Y on the Zr site (YZr) in zircon-type ZrSiO4 (charge +1, spin 1, about C1 symmetry, nucleus: O with 1 Si at 1.67 Å, 1 Zr at 2.20 Å and 1 Y at 2.61 Å, with the most spin) was studied in DD-PBE0 on HSE06 geometries, where its isotropic ¹⁷O hyperfine constant A_iso equals -26.3 MHz, its axial component of the ¹⁷O hyperfine tensor, (A∥ − A_iso)/2 equals -46.6 MHz, its e²qQ/h for ¹⁷O equals -10.1 MHz and its Voronoi spin population of the atom equals 0.591 electrons.
Within DFT-r2SCAN, Cu on the Si site at the coincidence interface between tetragonal WSi2(110) and Ta-terminated TaN(0001) in the WC structure (A = 0.71 nm² per solute, coincidence lattice of 4:9 surface meshes, azimuthal rotation 0.2°, TaN strained by 3.1% and 2.3%) (remark: this method missed its lab check; an idealized interface, with no sites tried inside the TaN; the host has moments that may be an artifact; the conductor would break within itself first) is found to have an effect of solute on work of separation, per solute atom, Rice-Wang (positive = cohesion-enhancing, negative = embrittling), WSi2-side fracture surface carrying the solute of 0.20 eV and a solute-induced change in the work of separation per unit area, with the solute left on the WSi2 fracture surface of 0.05 J/m^2.
Within DFT-r2SCAN, MgAl2O4 [Fd-3m] (spinel, uniaxial-stress tension along [100]) (remark: past the first instability in r2SCAN) is found to have a [010] lateral strain at a longitudinal tensile strain of 17.5% of -4.4 %, a [010] lateral strain at a longitudinal tensile strain of 20% of -4.7 %, a [010] lateral strain at a longitudinal tensile strain of 22.5% of -5.0 %, a [010] lateral strain at a longitudinal tensile strain of 25% of -5.2 % and a [010] lateral strain at a longitudinal tensile strain of 27.5% of -5.4 %.
Within DD-PBE0 on HSE06 geometries, a F–Ti defect pair (FO–TiHf) in ordered Hf0.5Zr0.5O2 [Pc] (polar orthorhombic phase, Hf and Zr in alternate (001) planes, charge -1, spin 1, on the O site with 2 Hf and 1 Zr at a mean 2.11 Å, about C1 symmetry, nucleus: Ti with 6 O at 2.16 to 2.40 Å and 1 F at 2.19 Å, part of the defect and with the most spin) (remark: not checked against measurements) is found to have a ⁴⁷Ti QCC of -24.0 MHz.